## AgPdAuF₆ in No. 102
r2SCAN results
electron occupation of the 4d subshell per silver atom: 9.8
DOS-weighted average of E − E_VBM over occupied Ag 4d states: -1.34 eV
electron occupation of the 4d subshell per palladium atom: 7.8
DOS-weighted average of E − E_VBM over occupied Pd 4d states: -3.76 eV
electron occupation of the 5d subshell per gold atom: 9.6
DOS-weighted average of E − E_VBM over occupied Au 5d states: -1.30 eV

## Rb₃SmDy₂Se₆ in No. 12
r2SCAN+rVV10 results
DOS effective mass m_d* of the conduction band: 1.3 m0
conduction band effective density of states N_c at 300 K: 3.8e+19 cm^-3
spacing of the two lowest CBs: 0.35 eV
hole mass: 0.72 m0
valence band DOS mass: 1.4 m0
valence-band effective DOS at 300 K: 4.3e+19 cm^-3

## CaY₃Al₈ in No. 160
r2SCAN results
NN Al–Al separation: 2.76 angstrom
Y–Al nearest-neighbor distance: 3.24 angstrom
Ca–Al nearest-neighbor distance: 3.27 angstrom

## Ti₂CoIr in No. 123
r2SCAN results
elastic constant C11: 320 GPa
elastic constant C12: 123 GPa
elastic constant C13: 153 GPa
elastic constant C33: 322 GPa
elastic constant C44: 107 GPa
elastic constant C66: 62.8 GPa

## BaRh4B4 in P42/n
r2SCAN results
L* (CIELAB colour): 75
a* coordinate in CIELAB color space: -1
CIELAB b*: 2
CIELAB chroma C*: 3

## Ca2LaCu9 in R-3m
r2SCAN results
N_3d(E_F) of Ca in states/(eV·Ca atom): 0.59
N_5d(E_F) of La in states/(eV·La atom): 1.35
N_4f(E_F) of La in states/(eV·La atom): 0.10
N_3d(E_F) of Cu in states/(eV·Cu atom): 0.12

## La₃Fe in No. 2
r2SCAN results
average partial charge on lanthanum by Bader partitioning: 0.46 e
average partial charge on iron by Bader partitioning: -1.38 e

## Na₄Ge₂Te₅ in No. 2
r2SCAN+rVV10 results
pressure derivative of the band gap: -64.7 meV/GPa
calculated volume deformation potential of the band gap a_V: 1.29 eV
calculated a_V (lowest direct gap): 1.03 eV
bulk modulus: 20.0 GPa

## C₂₄H₃₆F₃NO₂ in No. 1
r2SCAN+rVV10 results
formation energy: -0.27 eV per atom

## Sc₅SbSe₄ in No. 71
r2SCAN results
bulk elastic modulus: 83 GPa

## ZrBi2 in Pnnm
r2SCAN+rVV10 results
modulus of rigidity: 44.2 GPa
modulus of elasticity in tension: 111 GPa
Poisson ratio (ν): 0.26
D_calc: 10.5 g/cm3
bulk modulus: 77.8 GPa
A_U: 0.16

## SrPd₂Cu₃ in No. 191
r2SCAN results
reflectance at a wavelength of 450 nm: 46 %
reflectance at a wavelength of 550 nm: 50 %
reflectance at a wavelength of 633 nm: 56 %
reflectance at a wavelength of 650 nm: 56 %

## CrGa in No. 166
r2SCAN results
μ_0M_s: 0.034 T
spin polarization at the Fermi level: -14 %

## Ac₂HgO₂ in No. 139
r2SCAN+rVV10 results
spectral width of the hyperbolic regime: 0.23 eV
⟨ε_2^inter⟩ (800–2500 nm): 9.8

## AgGaP₂S₆ in No. 61
r2SCAN+rVV10 results
electron occupation of the 3p subshell per sulfur atom: 4.5
DOS-weighted average of E − E_VBM over occupied S 3p states: -2.90 eV

## La3ONTe2 in Pnma
r2SCAN+rVV10 results
average partial charge on lanthanum by Bader partitioning: 1.87 e
average partial charge on oxygen by Bader partitioning: -1.35 e
average partial charge on nitrogen by Bader partitioning: -1.70 e
average partial charge on tellurium by Bader partitioning: -1.28 e

## CrMnIrAl in No. 216
r2SCAN results
ε″ (interband, 3 eV): 14
ε″ (interband, 5 eV): 8.6

## FrGaSeS in No. 2
r2SCAN+rVV10 results
ΔE_hull: 0.0 meV atom⁻¹
D_calc: 5.11 g/cm3
formation energy with SOC: -1.180 eV per atom

## La₂CuZrO₆ in No. 11
r2SCAN+U results
net magnetic moment μ: 0.00 μB per atom

## SrMn₂As₂ in No. 139
r2SCAN results
T_CW: -2670 K
maximum magnon propagation speed: 45 km/s

## He in No. 225
HSE06 results
remark: HSE06's gap comes out well under the semilocal one, so its electrons may have settled in another state
calculated band gap E_g: 17.31 eV

## Ti4Pd4Au in I4/mmm
r2SCAN results
μ_0M_s: 0.18 T
spin polarization at the Fermi level: 34 %

## Pt₅Cu₄Zn in No. 123
r2SCAN results
ε″ (interband, 0.5 eV): 57
ε″ (interband, 0.75 eV): 36
ε″ (interband, 1 eV): 29
ε″ (interband, 1.25 eV): 26
ε″ (interband, 1.5 eV): 21
ε″ (interband, 2 eV): 14

## CsBeGaI₄ in No. 11
r2SCAN+rVV10 results
Be–I nearest-neighbor distance: 2.41 angstrom
Ga–I nearest-neighbor distance: 3.09 angstrom
Cs–I nearest-neighbor distance: 3.70 angstrom